[r2SCAN+rVV10] Sn4S2SeTe [Pm, #6], cell parameters taken from Ge4S2SeTe: density of states within about 0.2 eV of the Fermi level = 0.078 states/eV per atom
[SevenNet-0+D3(BJ) (machine-learned potential)] titanium orthosilicate [I4_1md, #109]: bulk modulus = 271 GPa
[DFT (LDA)] TiMo3N4 [P-3m1, #164], (0001) in-plane biaxial strain of -2%: density of states within about 0.2 eV of the Fermi level = 0.376 states/eV per atom, energy relative to the unstrained cell = 19.41 meV/atom, mean in-plane stress, positive in tension = -16.51 GPa
[PBE+D3(BJ)] NaAlTe2 [Amm2, #38]: formation energy = -0.44 eV/atom